Calculated properties

[r2SCAN+rVV10] GaPo [P-6m2, #187]: D(EF) with spin-orbit interaction = 0.019 per eV per atom
[r2SCAN+rVV10] KUAu2Sb2 [P-3m1]: density of states at the Fermi energy = 0.19 per eV per atom
[r²SCAN] CoRbC4O4 [C2/c, #15]: average Bader volume per Rb atom = 28.3 Å3, average Bader volume per Co atom = 13.4 Å3, average Bader volume per C atom = 13.0 Å3, average Bader volume per O atom = 20.2 Å3
[r2SCAN+U] FeZnBaF7 [P21/c, #14]: elastic tensor component C44 = 31.4 GPa, elastic tensor component C55 = 32.0 GPa, elastic tensor component C66 = 33.5 GPa, elastic tensor component C15 = 7.8 GPa, elastic tensor component C25 = -5.6 GPa, elastic tensor component C35 = 6.2 GPa